At the RPBE level, O migration along the Σ5 (310)[001] symmetric tilt grain boundary in fcc Ir (remark: the same calculation in r2SCAN missed its lab check) shows a ΔE_sub of O relative to the most stable O state there of 0.35 eV and an excess energy of O on an interstitial site over the most favorable O configuration there of 0.00 eV.